Calculated properties

glassy TiSi2O6, one HCl molecule, at one cell's bottleneck, in a ring of 1 Ti, 7 Si and 8 O atoms, centred 1.76 Å from the nearest atom of the undisturbed glass, closest contact H to O 1.69 Å, at the transition state by r²SCAN+rVV10 (remark: a learned potential made the glass; bonds of the glass change; for the intact gas, which may also react with the glass; counted from a lower form of the glass) -> harmonic wavenumber of the guest with the glass held still (highest mode) 2530 cm-1, harmonic wavenumber of the guest with the glass held still (2nd highest mode) 810 cm-1, harmonic wavenumber of the guest with the glass held still (3rd highest mode) 460 cm-1, harmonic wavenumber of the guest with the glass held still (4th highest mode) 310 cm-1, harmonic wavenumber of the guest with the glass held still (5th highest mode) 230 cm-1
amorphous GeO2, one NH3 molecule, at one cell's bottleneck, in a ring of 11 Ge and 11 O atoms, centred 1.67 Å from the nearest atom of the undisturbed glass, closest contact H to O 2.16 Å, at the transition state by r²SCAN+rVV10 (remark: a learned potential made the glass; a lower path may be missing) -> harmonic wavenumber of the guest with the glass held still (highest mode) 3550 cm-1, harmonic wavenumber of the guest with the glass held still (2nd highest mode) 3540 cm-1, harmonic wavenumber of the guest with the glass held still (3rd highest mode) 3440 cm-1, harmonic wavenumber of the guest with the glass held still (4th highest mode) 1640 cm-1, harmonic wavenumber of the guest with the glass held still (5th highest mode) 1630 cm-1, harmonic wavenumber of the guest with the glass held still (6th highest mode) 1190 cm-1